Task: estimate the r2SCAN with HSE06 band edges result for the point defect Tl_{Pb} in orthorhombic PbUO2(SeO3)2 in Pmc21 (site 2b at 0.5 0.44 0.2) (remark: further charges may be stable).
Answer: ZPL (e⁻ capture at q = 0) 2.23 eV, lattice reorganization energy λ (e⁻ capture, initial q = 0) 0.96 eV, avg. phonon energy (e⁻ capture at q = 0) 46 meV, classical CC-diagram barrier to nonradiative electron trapping by a defect of charge 0 0.42 eV, vertical emission energy for radiative electron capture by the 0 state 1.27 eV and luminescence band width at room temperature for capture of an electron by the defect with charge 0 0.59 eV

Task: estimate the r2SCAN with HSE06 band edges result for the point defect O_{i} in cubic Ge(SeO3)2 in Pa-3.
Answer: zero-phonon line (ZPL) for hole capture at q = -2 3.47 eV, Franck-Condon shift dFC for capture of a hole by a center of charge -2 1.24 eV, average phonon energy for hole capture in charge state -2 40 meV, lower-bound estimate of the Huang–Rhys parameter S for hole trapping in charge state -2 31.4, classical barrier for nonradiative hole capture in charge state -2 1.00 eV and PL peak position for radiative hole capture by the -2 charge state 2.23 eV